Simulation summary

Ir2Si3Te3 (space group R-3) was studied in r2SCAN+rVV10, where its incompressibility equals 119 GPa. Fe3RhO6 (iron rhodium oxide) (space group Ia-3) was studied in r2SCAN+U, where its incompressibility equals 214 GPa.